Calculated properties

crystal & symmetry & functional & E$_{f}$ (RPA) [eV per atom] & E$_{coh}$ (RPA) [eV per atom] \\
\hline
Nb$_{3}$GaC & Cmcm, #63 & the RPA on formation and cohesion (on r2SCAN's orbitals) & -0.59 & 6.73 \\